Computed values

With r2SCAN+D3(BJ), we obtain for a (010)-oriented surface of La2Cu2O5 [Pbam] (5.2 Å thick) a DOS within ~0.2 eV of EF of 0.304 states/eV per atom.

With PBEsol, we obtain for a slab model of the (100) surface of PdAuSn6Sb2 (~12 Å thick, indexed on the ordered crystal's axes, outermost Sn replaced by Bi) a DOS within ~0.2 eV of EF of 0.507 states/eV per atom.

With HSE12s, we obtain for a (100)-oriented surface of Sc2ZnAl2 [P4/mbm] (6.5 Å thick) a DOS within ~0.2 eV of EF of 0.659 states/eV per atom.

Calculations on the (10-10) surface of CoNi3 [R-3m] (4.9 Å film) with r2SCAN yield a DOS within ~0.2 eV of EF of 1.032 states/eV per atom, a DOS spin polarization near EF of -69.57 % and a largest single-site spin moment (m_max) of 2.068 Bohr magnetons.

Calculations on a (110)-oriented surface of Hf4TiN5 [I4/m] (5.0 Å thick) with HSE06 yield a DOS within ~0.2 eV of EF of 0.370 states/eV per atom.

With r2SCAN+D3(BJ), we obtain for a (001)-oriented surface of ScRu4Sn6 [I-42m] (9.8 Å thick) a DOS within ~0.2 eV of EF of 0.628 states/eV per atom.

With r2SCAN, we obtain for a (110)-oriented surface of RhCo2Ni2Al5 [P4/mmm] (8.1 Å thick) a DOS within ~0.2 eV of EF of 0.383 states/eV per atom, a DOS spin polarization near EF of 19.99 % and a largest single-site spin moment (m_max) of 1.120 Bohr magnetons.

With MS0, we obtain for a (10-10)-oriented surface of Y3RuIn3Ge2 [P-62m] (6.3 Å thick) a DOS within ~0.2 eV of EF of 0.525 states/eV per atom.

With BEEF-vdW, we obtain for a (110)-oriented surface of Zr3NbN3 [Cmcm] (12.6 Å thick) a DOS within ~0.2 eV of EF of 0.706 states/eV per atom.

Calculations on NbMo2SSe5 [Cm] with HSE06+D3(BJ) yield a DOS within ~0.2 eV of EF of 0.261 states/eV per atom.

With r2SCAN, we obtain for a (100)-oriented surface of Sr2O5I [C2] (13.6 Å thick) (remark: doubtful: the cells may differ in a second way, such as a distortion that only some of them made, so their differences needn't come from the stated change) a DOS within ~0.2 eV of EF of 0.428 states/eV per atom.

With HSE06, we obtain for the (010) surface of PtNiCu6 [C2/m] (5.5 Å film) (remark: doubtful) a DOS within ~0.2 eV of EF of 0.282 states/eV per atom.